Computed values

CdTe(100) on CaO2(001) | r²SCAN+rVV10 with HSE06 band edges | valence-band edge of the film above that of the substrate: 1.71 eV | conduction-band edge of the film above that of the substrate: -2.11 eV
2D heterostructure In2Se3-up/MgPSe3 | r²SCAN+rVV10 with HSE06 band edges (remark: this method failed a lab check: barrier for holes) | valence-band edge of the bottom layer above that of the top layer: 0.271 eV
tetragonal YSi2(101) deposited on Cu2ZnGeS4(110) | r²SCAN+rVV10 with HSE06 band edges (remark: this method failed a lab check: a barrier's change between two metals on one substrate) | φBn: 0.845 eV | φBp: 0.816 eV
InP(110) on Ba2HfS4(001) | r²SCAN+rVV10 with HSE06 band edges | valence-band edge of the film above that of the substrate: 0.807 eV | conduction-band edge of the film above that of the substrate: 0.566 eV